According to HSE06 hybrid DFT, an As DB (neighbors: 2 Ga, 1 In) with H added, close to the interface between Al2O3 and In0.5Ga0.5As(110) (d = 0.6 Å into In0.5Ga0.5As, measured from interface 1 (Al2O3 on the upper (110) face of In0.5Ga0.5As)) (remark: one site in one model; this method missed its lab check) has an isotropic As-75 hyperfine coupling of the atom with the most spin (charge state +1) of 11.8 MHz.
At the HSE06 hybrid DFT level, a Si dangling bond (backed by one Ge, one O and one Si) with As in place of the Si near the interface of HfO2/SiO2 on Si0.75Ge0.25(001) strained to Si (d = 0.6 Å into Si0.75Ge0.25, measured from interface 1 (SiO2 on the upper (001) face of Si0.75Ge0.25)) (remark: one site in one model; this method missed its lab check) shows an isotropic As-75 hyperfine coupling of the atom with the most spin (charge state -1) of 15.0 MHz.
At the HSE06 hybrid DFT level, a Ga dangling bond (backed by two As and one O) with Mg in place of the Ga near the interface of Al2O3 on Ga-terminated GaAs(001) (0.7 Å into the GaAs from interface 1, the upper cation-terminated (001) face of GaAs against Al2O3) (remark: one site in one model; the defect moves or rebonds away from this site; this method missed its lab check) shows an isotropic As-75 hyperfine coupling of the atom with the most spin (charge state +1) of 49.7 MHz.